Task: estimate the PBE0-D3(BJ)//ωB97X-D3(BJ) result for gaseous ZrHCl (name: chlorohydridozirconium) (remark: not checked against measurements).
Answer: vertical ionization potential 7.30 eV, adiabatic ionisation potential (AIP) 7.08 eV, vertical electron affinity 0.86 eV, EA_adiab 0.92 eV and vertical detachment energy (VDE) of the anion 1.09 eV

Task: estimate the r2SCAN-D4//ωB97X-D3(BJ) result for gaseous ReMe4 (name: tetramethylrhenium).
Answer: vertical ionization potential 5.98 eV

Task: estimate the ωB97M-V//ωB97X-D3(BJ) result for gaseous GeCl2(NMe2)2 (name: dichlorobis(dimethylamino)germane) (remark: not checked against measurements).
Answer: vertical ionization potential 8.75 eV, adiabatic ionisation potential (AIP) 8.03 eV, EA_adiab 0.92 eV and vertical detachment energy (VDE) of the anion 2.66 eV

Q: What does ωB97M-V//ωB97X-D3(BJ) give for gaseous Mg(iPr-amd) (name: (N,N'-diisopropylacetamidinato)magnesium) (remark: not checked against measurements)?
A: The vertical ionization potential is 5.69 eV, the adiabatic ionisation potential (AIP) is 5.54 eV, the vertical electron affinity is 0.39 eV, the EA_adiab is 0.58 eV and the vertical detachment energy (VDE) of the anion is 0.67 eV.

Task: estimate the ωB97M-V//ωB97X-D3(BJ) result for gaseous TiCl3(NEtMe) (name: trichloro(ethylmethylamido)titanium) (remark: not checked against measurements).
Answer: vertical ionization potential 9.32 eV, vertical electron affinity 1.72 eV, EA_adiab 2.32 eV and vertical detachment energy (VDE) of the anion 2.73 eV

Q: What does r2SCAN-D4//ωB97X-D3(BJ) give for gaseous Ga(O2CH)3 (name: tris(formato)gallium) (remark: not checked against measurements)?
A: The vertical ionization potential is 10.54 eV, the IE_ad (rearranged cation structure) is 10.08 eV, the adiabatic EA with rearrangement of the anion is 1.04 eV and the vertical detachment energy of the rearranged anion is 3.46 eV.

Q: What does r2SCAN-D4//ωB97X-D3(BJ) give for gaseous SbCl3(PH3) (name: trichloro(phosphine)antimony) (remark: not checked against measurements)?
A: The vertical ionization potential is 9.41 eV, the vertical electron affinity is 0.39 eV, the adiabatic electron affinity EA_ad (anion fragments into a weakly bound complex) is 1.87 eV and the anion VDE (anion is a weakly bound complex of fragments) is 3.56 eV.

Q: What does r2SCAN-D4//ωB97X-D3(BJ) give for gaseous Ir(CNMe) (name: (methyl isocyanide)iridium) (remark: not checked against measurements)?
A: The vertical ionization potential is 7.44 eV and the adiabatic ionisation potential (AIP) is 7.47 eV.

Task: estimate the ωB97M-V//ωB97X-D3(BJ) result for gaseous MoCl(PMe3) (name: chloro(trimethylphosphine)molybdenum) (remark: not checked against measurements).
Answer: vertical ionization potential 7.09 eV, adiabatic ionisation potential (AIP) 6.41 eV, vertical electron affinity 0.42 eV, EA_adiab 0.48 eV and vertical detachment energy (VDE) of the anion 0.53 eV

Q: What does ωB97M-V//ωB97X-D3(BJ) give for gaseous SiMe2(NEtMe) (name: (ethylmethylamido)dimethylsilicon) (remark: not checked against measurements)?
A: The vertical ionization potential is 6.28 eV, the adiabatic ionisation potential (AIP) is 5.25 eV, the vertical electron affinity is 0.21 eV, the EA_adiab is 0.93 eV and the vertical detachment energy (VDE) of the anion is 1.66 eV.

Task: estimate the r2SCAN-D4//ωB97X-D3(BJ) result for gaseous Zr(NHMe)(OMe)3 (name: trimethoxo(methylamido)zirconium) (remark: not checked against measurements).
Answer: vertical ionization potential 7.75 eV and adiabatic ionisation potential (AIP) 7.28 eV

Q: What does CCSD(T)//ωB97X-D3(BJ) give for gaseous SiH2(AsH3) (name: (arsine)dihydridosilicon) (remark: not checked against measurements)?
A: The vertical ionization potential is 8.08 eV and the IE_ad (rearranged cation structure) is 7.10 eV.

Task: estimate the ωB97M-V//ωB97X-D3(BJ) result for gaseous BMeI2 (name: diiodo(methyl)borane).
Answer: vertical ionization potential 9.31 eV

Task: estimate the ωB97M-V//ωB97X-D3(BJ) result for gaseous Ge(SiH3)4 (name: tetrakis(silyl)germane).
Answer: vertical ionization potential 9.52 eV

Task: estimate the PBE0-D3(BJ)//ωB97X-D3(BJ) result for gaseous MnH(CO)2 (name: dicarbonylhydridomanganese) (remark: not checked against measurements; a ground state's spin is unsure).
Answer: vertical ionization potential 7.34 eV, adiabatic ionisation potential (AIP) 6.89 eV, vertical electron affinity 1.07 eV and EA_adiab 1.44 eV

Q: What does CCSD(T)//ωB97X-D3(BJ) give for gaseous SiClI2 (name: chlorodiiodosilyl radical) (remark: not checked against measurements)?
A: The vertical ionization potential is 8.22 eV, the vertical electron affinity is 2.22 eV, the EA_adiab is 3.17 eV and the vertical detachment energy (VDE) of the anion is 3.69 eV.

Q: What does r2SCAN-D4//ωB97X-D3(BJ) give for gaseous Ti(OMe)2 (name: dimethoxotitanium) (remark: not checked against measurements)?
A: The vertical ionization potential is 6.54 eV, the adiabatic ionisation potential (AIP) is 6.33 eV, the vertical electron affinity is 0.28 eV, the EA_adiab is 0.34 eV and the vertical detachment energy (VDE) of the anion is 0.34 eV.

Task: estimate the r2SCAN-D4//ωB97X-D3(BJ) result for gaseous CMe2 (name: dimethylcarbon) (remark: not checked against measurements; a ground state's spin is unsure).
Answer: vertical ionization potential 7.96 eV and adiabatic ionisation potential (AIP) 7.17 eV

Q: What does ωB97M-V//ωB97X-D3(BJ) give for gaseous BEt (name: ethylboron)?
A: The vertical ionization potential is 8.62 eV.

Task: estimate the B2GP-PLYP-D3(BJ)//ωB97X-D3(BJ) result for gaseous ZrF4(SMe2) (name: (dimethyl sulfide)tetrafluorozirconium) (remark: not checked against measurements).
Answer: vertical ionization potential 10.19 eV, IE_ad (cation made up of loosely associated fragments) 9.03 eV, adiabatic electron affinity EA_ad (anion fragments into a weakly bound complex) 0.67 eV and anion VDE (anion is a weakly bound complex of fragments) 4.20 eV

Q: What does PBE0-D3(BJ)//ωB97X-D3(BJ) give for gaseous ZnEt2(OMe2) (name: (dimethyl ether)diethylzinc) (remark: not checked against measurements)?
A: The vertical ionization potential is 7.84 eV and the adiabatic ionisation potential (AIP) is 7.16 eV.

Task: estimate the ωB97M-V//ωB97X-D3(BJ) result for gaseous SiH2(vinyl) (name: dihydrido(vinyl)silicon) (remark: not checked against measurements).
Answer: vertical ionization potential 7.74 eV, adiabatic ionisation potential (AIP) 7.03 eV, vertical electron affinity 0.86 eV, EA_adiab 1.37 eV and vertical detachment energy (VDE) of the anion 1.83 eV

Task: estimate the ωB97M-V//ωB97X-D3(BJ) result for gaseous MgI (name: magnesium monoiodide) (remark: not checked against measurements).
Answer: vertical ionization potential 7.38 eV, adiabatic ionisation potential (AIP) 7.36 eV, vertical electron affinity 1.57 eV, EA_adiab 1.82 eV and vertical detachment energy (VDE) of the anion 1.89 eV

Q: What does B2GP-PLYP-D3(BJ)//ωB97X-D3(BJ) give for gaseous 1,3,5-C6H3F3 (name: 1,3,5-trifluorobenzene)?
A: The vertical ionization potential is 9.84 eV and the adiabatic ionisation potential (AIP) is 9.53 eV.